Computed values

[PBEsol] Na2TeBr4I2 (I4/m) (remark: doubtful): effective mass of electrons = 0.18 m_e